[r2SCAN meta-GGA] Cu2BaO2 (space group #141): calculated bandgap energy = 1.65 eV
[HSE06 hybrid DFT] alpha-B (space group #166), substitutional tin (Sn_B) (6-fold site), 1 in 48: ΔE_sub = 8.13 eV
[HLE17] GdCd3 (space group P63/mmc): calculated bandgap energy = 0.00 eV
[BEEF-vdW] InCo4O8 (space group #216), (001) surface, 12.2 Å film: calculated bandgap energy = 0.00 eV
[HSE06 hybrid DFT] HfRhCuZn (space group F-43m), (110) surface, 6.6 Å film: work function Φ = 4.20 eV
[HSE06 hybrid DFT] Ga2AlP2As (space group P3m1): calculated widest DOS gap near the Fermi level E_F = 2.000 eV, calculated gap between the highest occupied and lowest unoccupied levels = 2.000 eV
[DFT-LDA] Ti2InN (space group R3m), (11-20) surface, 4.6 Å film (remark: doubtful: it includes the strain energy of another functional's geometry): surface formation energy = 2.11 J m⁻²
[HSE06+D3] Y2CI2 (space group R-3m), sheet, 2 layers: calculated minimum vertical band gap = 1.621 eV, hole conductivity effective mass (directional harmonic mean) = 0.346 m_0
[HSE06 hybrid DFT] double perovskite PtNiLa2O6, (010) surface, 5.7 Å film: magnetization M = 0.20 μ_B/atom
[MGGAC] CuPdTiHf (space group #99), (110) surface, 6.8 Å film: calculated bandgap energy = 0.00 eV
[DFT (PBEsol)] NiPt2PdGe2 (space group #156), copper-on-platinum substitution (Cu_Pt) (next to 4 Ge, 3 Pd and 3 Pt), 1 in 12: density of states within about 0.4 eV of the Fermi energy = 0.369 states/eV per atom
[HSE06 hybrid DFT] Bi2AuK5 (space group #166), cesium-on-potassium substitution (Cs_K) (next to 6 Bi and 8 K), 1 in 20: calculated widest DOS gap near the Fermi level E_F = 0.791 eV, calculated gap between the highest occupied and lowest unoccupied levels = 0.791 eV
[DFT (PBEsol)] MgLaSi2 (space group I41/amd), (110) surface, 4.5 Å film: density of states within about 0.2 eV of the Fermi energy = 0.523 states/eV per atom
[DFT (PBEsol)] Ti3NSe (space group #63): bulk modulus B_0 = 170 GPa
[r2SCAN meta-GGA] BiCo2O6 (space group #162), (11-20) surface, 7.3 Å film: work function Φ = 6.69 eV
[r2SCAN meta-GGA] CrHfSi (space group #62): cell length a = 6.689 Å, b-axis length = 3.429 Å, unit-cell edge length c = 7.836 Å